First-principles data

r2SCAN+D3(BJ) run on beta-bismuth monoiodide, I-site Te (site 2 of 2), 1 in 12 (remark: doubtful: the moment doesn't fit the electron count, so bands are partly filled on this k-mesh) finished: M_tot per cell = 0.500 Bohr magnetons, largest local spin magnetic moment μ_spin = 0.174 Bohr magnetons
SCAN run on Ga₃InTe₂Se₂ in P3m1, In-site Sn, 25% Sn (remark: doubtful: the moment doesn't fit the electron count, so bands are partly filled on this k-mesh) finished: M_tot per cell = 0.667 Bohr magnetons, largest local spin magnetic moment μ_spin = 0.105 Bohr magnetons
GGA-PBEsol run on AlGa₅N₆ in P31m, neutral Ga vacancy (site 1 of 2), 36-atom cell finished: M_tot per cell = 3.001 Bohr magnetons, largest local spin magnetic moment μ_spin = 0.443 Bohr magnetons
optB88-vdW run on NaH in Fm-3m, Sn substituting for Na, 1 in 16 finished: M_tot per cell = 0.999 Bohr magnetons, largest local spin magnetic moment μ_spin = 0.224 Bohr magnetons
GGA-PBE run on Na2CO3 in C2/m, Al substituting for C, 1 in 8 finished: M_tot per cell = 0.995 Bohr magnetons, largest local spin magnetic moment μ_spin = 0.100 Bohr magnetons
PBE+D3(BJ) run on Sn₂S₃Se in P3m1, S-site As (site 3 of 3), 1 in 12 (remark: doubtful) finished: M_tot per cell = 0.107 Bohr magnetons, largest local spin magnetic moment μ_spin = 0.023 Bohr magnetons
r²SCAN run on chromium(III) fluoride (CrF₃) in R-3c, neutral Cr self-interstitial, 32-atom cell finished: M_tot per cell = 30 Bohr magnetons, largest local spin magnetic moment μ_spin = 3.111 Bohr magnetons
AM05 run on rhombohedral BTO in R3m, neutral Ba vacancy, 35-atom cell finished: M_tot per cell = 1.998 Bohr magnetons, largest local spin magnetic moment μ_spin = 0.121 Bohr magnetons
PBE+D3(BJ) run on BiTeI in P3m1, neutral I-on-Te antisite, 27-atom cell (remark: doubtful) finished: M_tot per cell = 0.036 Bohr magnetons, largest local spin magnetic moment μ_spin = 0.003 Bohr magnetons
RPBE run on HgBaO₂ in R-3m, neutral Hg vacancy, 28-atom cell finished: M_tot per cell = 2 Bohr magnetons, largest local spin magnetic moment μ_spin = 0.829 Bohr magnetons
GGA-PBE run on cubic zinc hexafluorozirconate, neutral Zr vacancy, 32-atom cell finished: M_tot per cell = 4 Bohr magnetons, largest local spin magnetic moment μ_spin = 0.403 Bohr magnetons
rev-vdW-DF2 run on TlSbO₂ in P4mm, Tl-site Zn, under -2.25% of biaxial strain in the (001) plane (on the ordered crystal's own axes), 12.5% Zn finished: M_tot per cell = 0.999 Bohr magnetons, largest local spin magnetic moment μ_spin = 0.155 Bohr magnetons
PBE+D3(BJ) run on AlGa₂N₃ in I-4m2, N-site S (next to 4 Ga), 1 in 15 (remark: doubtful) finished: M_tot per cell = 0.217 Bohr magnetons, largest local spin magnetic moment μ_spin = 0.011 Bohr magnetons
mBJ run on marcasite-type iron diphosphide in Pnnm, neutral P vacancy, 24-atom cell finished: M_tot per cell = 2.987 Bohr magnetons, largest local spin magnetic moment μ_spin = 1.551 Bohr magnetons
r2SCAN+D3(BJ) run on Ge₂SiN₄ in Pm, neutral Ge vacancy (site 4 of 4), 28-atom cell (remark: doubtful) finished: M_tot per cell = 4 Bohr magnetons
GGA-PBEsol run on GeSSe in Cc, Se-site Sb, 8.33% Sb finished: M_tot per cell = 1 Bohr magnetons, largest local spin magnetic moment μ_spin = 0.249 Bohr magnetons